Calculated properties

DFT (PBEsol) gives CsRbHg3Sn2S8 [P1] a formation energy of -0.56 eV per atom.
HSE06 hybrid DFT gives a substitutional arsenic impurity at the sulfur site (next to 3 Ti) in a sheet of ZrTi2Sn2S10 (zirconium titanium tin sulfide) (1 out of 30) a work function of 6.31 eV.
DFT (PBEsol) gives a neutral vacancy on the tin sublattice in ordered SrCu2Sn0.5Ge1.5 [P-4m2] (40-atom cell, μi = μi(pure element)) a formation energy of 1.42 eV.
PET-OMAD-S (machine-learned potential) gives Se substituting for P (site 1 of 3) in In3Ga2P5 [C2] (1 in 15) a substitution energy of -0.38 eV.
HSE06+D3(BJ) predicts that Hf3TaS2Te3Se3 [Pm] has a formation energy of -1.21 eV per atom.
r2SCAN meta-GGA gives a neutral calcium-on-palladium antisite defect (5-fold site) in Ca2PtPd3Ga4 intermetallic [P-4m2] (30-atom supercell) a density of states within about 0.4 eV of the Fermi level of 0.411 states/eV per atom.
r2SCAN meta-GGA predicts that Y2Pt3PdGe4 [C222] has a lattice constant a of 6.042 Å, a lattice constant b of 6.044 Å and a lattice constant c of 10.08 Å.
rev-vdW-DF2 predicts that a neutral vacancy on the lanthanum sublattice (site 2 of 2) in La2ScZrAs4 (lanthanum scandium zirconium arsenide) [P2/m] (32-atom cell, μi = μi(pure element)) (remark: doubtful: it includes the strain energy of another functional's geometry) has a formation energy of 4.58 eV.
HSE06 hybrid DFT gives a substitutional copper impurity at the zinc site (site 1 of 3) in ordered Cd0.5Zn0.5Te [P1] (1 out of 6) (remark: doubtful: it includes the strain energy of another functional's geometry) a substitution energy of 1.50 eV.
mBEEF gives the (010) surface plane of ordered K0.5Li0.5Br [Cmcm] (21.7 Å slab) an ionization potential of 7.10 eV.
HSE06 hybrid DFT predicts that the (100) surface plane of Sc2ZrIn intermetallic [I4/mmm] (6.6 Å slab) has a calculated band gap of 0.00 eV.
DFT (PBEsol) gives a substitutional carbon impurity at the nitrogen site (site 2 of 7) in HfZr4Ti2N7 (hafnium zirconium titanium nitride) [R3m] (with 14.3% carbon) a density of states within about 0.4 eV of the Fermi level of 0.337 states/eV per atom.
vdW-DF3-opt2 predicts that the neutral carbon self-interstitial in Ti4GeC2P [P-6m2] (32-atom cell, μi = μi(pure element)) (remark: doubtful: it includes the strain energy of another functional's geometry) has a formation energy of 1.98 eV.
r2SCAN meta-GGA predicts that the (110) surface plane of Y2Pt2In3 intermetallic [C2/m] (11.9 Å slab) has a density of states within about 0.2 eV of the Fermi level of 0.638 states/eV per atom.
PET-OMAD-S (machine-learned potential) predicts that CaPd2SiP [I4mm] has a lowest optical phonon at the zone centre (negative if imaginary) of 100.7 cm⁻¹.
r²SCAN+SOC predicts that Ti2MoCu intermetallic [P4/mmm] has a density of states within about 0.2 eV of the Fermi level of 0.937 states/eV per atom and a mean Fermi velocity of 3.351 10⁵ m/s.